Simulation summary

Task: estimate the PBEsol ΔSCF on r2SCAN+rVV10 geometries result for a surface Ru atom (bonded to 2 H and 9 Ru, and to Hf of the adsorbate; level with the adsorbate-free surface's top heavy atom; one of 2 alike) beside reacted Hf(OEt)4 (turned into C8H21HfO4 (with H from the slab, on Ru)) on Ru(0001) slab with H adatoms in threefold fcc sites at full monolayer coverage (coverage 0.63 per nm²) (remark: its lab check passed, but had no case like this; other products may be lower).
Answer: core-level Ru 3d5/2 binding energy (from the Fermi level, calibrated to one measured line) 279.68 eV and core-level Ru 3d5/2 binding-energy shift (relative to the substrate's own line) -0.31 eV